compound; system; method; remark; initial-state Sn 3d core-level binding energy shift relative to the pristine crystal for an atom 4.7 Å from the defect center [eV]; initial-state Sn 3d core-level binding energy shift relative to the pristine crystal for an atom 4.9 Å from the defect center [eV]
rutile SnO₂; Nb-Ga pair (Nb_Sn–Ga_Sn), net charge 0 e; r2SCAN; such values missed their lab check, which had only other elements; -0.13; 0.11